At the r2SCAN on r2SCAN+rVV10 geometries level, an O atom (in C6H17HfN2O2; bonded to O and Hf) of the adsorbed product of the step O-Hf(NEtMe)3* + H2O2 → O-Hf(NEtMe)2(OOH)* + HNEtMe (earlier: Hf(NEtMe)4 binds at O-H and loses NEtMe as HNEtMe) on (101) surface of α-cristobalite SiO2 with a single-silanol density of 4.9 nm⁻² (adsorption density 0.61 nm⁻²) (remark: the product may have lower forms; less sure, as electrons probably drifted into a level that the hole pulls down) shows a Bader charge of O with the core hole (hole charge included) of -0.34 e and a gain in QTAIM electron population of the adsorbate due to the core hole (exaggerates the charge transfer) of 0.16.
According to r2SCAN on r2SCAN+rVV10 geometries, a surface O atom (bonded to H and Hf, and to Si of the adsorbate; 0.1 Å above the adsorbate-free surface's top heavy atom) beside intact adsorbed Si(OEt)4 on hydroxyl-covered monoclinic HfO2(-111) with OH densities of 2.3 nm⁻² (terminal) and 2.3 nm⁻² (bridging) (adsorption density 0.76 nm⁻²) has a ground-state QTAIM charge of O of -1.38 e and a Bader charge of O with the core hole (hole charge included) of -0.85 e.
According to r2SCAN on r2SCAN+rVV10 geometries, a surface O atom (bonded to H and 2 Al, and to C of the adsorbate; donating 2 H bonds to O; level with the adsorbate-free surface's top heavy atom) beside intact adsorbed CH2 on hydroxylated α-Al2O3(0001), with 15.3 bridging OH per nm² (coverage 0.73 per nm²) (remark: at best metastable, as a reacted form is lower) has a ground-state QTAIM charge of O of -1.36 e and a Bader charge of O with the core hole (hole charge included) of -1.03 e.
According to r2SCAN on r2SCAN+rVV10 geometries, an O atom (in O3Ru; bonded to Ru, and to 3 Cu of the surface; one of 2 alike) of the adsorbed product of the step RuO4 → RuO3* + O* on bare Cu(111) (coverage 1.14 per nm²) (remark: the product may have lower forms) has a ground-state QTAIM charge of O of -0.96 e, a Bader charge of O with the core hole (hole charge included) of -0.70 e and a gain in QTAIM electron population of the adsorbate due to the core hole (exaggerates the charge transfer) of 0.83.
At the r2SCAN on r2SCAN+rVV10 geometries level, a surface O atom (bonded to 3 Zn, and to N of the adsorbate; 1.7 Å below the adsorbate-free surface's top heavy atom) beside reacted NF3 (split into NO (with O from the slab, on O), F (on In and Zn) and 2 × F (on Ga)) on bare a-InGaZnO4 surface (adsorption density 0.86 nm⁻²) (remark: one small patch, and a learned potential made the glass; other products may be lower) shows a ground-state QTAIM charge of O of -0.89 e.
At the r2SCAN on r2SCAN+rVV10 geometries level, a surface O atom (bonded to H and Zr; accepting an H bond from O; 0.8 Å above the adsorbate-free surface's top heavy atom) beside intact adsorbed EtOH on surface-hydroxylated m-ZrO2(-111) (4.5 OH_br/nm²) (adsorption density 0.75 nm⁻²) (remark: a bond of the surface opens) shows a ground-state QTAIM charge of O of -1.30 e and a Bader charge of O with the core hole (hole charge included) of -0.80 e.
At the DFT-r2SCAN level, Sb replacing La in hexagonal lanthanum(III) oxide (P-3m1, No. 164) (charge 0, atom: O with 5 La at 2.43 to 2.83 Å, 3.1 Å from the defect) shows an O Bader charge q (ground state) of -1.41 e and a Bader charge difference Δq of O (defective minus pristine crystal) of 0.03 e.
At the DFT-r2SCAN level, S replacing O in ordered Hf0.5Zr0.5O2 (Pc, No. 7) (polar o-phase, (001) planes stacked Hf/Zr/Hf/Zr, q = +2, O site with 2 × d(Hf–O) of 2.04–2.13 Å and 1 × d(Zr–O) of 2.17 Å) shows a q_Bader(O) for one atom 4.4 Å from the defect center of -1.32 e and a q_Bader(O) for one atom 4.5 Å from the defect center of -1.33 e.